First-principles data

| Formula | Space group | Case | Method | Result |
|---|---|---|---|---|
| HI₂Rb | #140 | - | DFT (PBEsol) | low-frequency dielectric constant 8.0 |
| Li5PS | P4/mmm | +0.8% uniaxial strain along [001] | DFT (r2SCAN) | low-frequency dielectric constant 14.9 |
| beta-divanadium pentoxide | - | +2.4% (001) biaxial strain, out-of-plane dimension fixed | PET-OMAD-S+D3(BJ) (machine-learned potential) | lowest ω_opt(Γ) (< 0 if imaginary) 57.26 cm⁻¹ |
| ordered KSnSe₂.₅S₀.₅ | #1 | - | DFT (LDA) | computed bandgap energy 0.82 eV |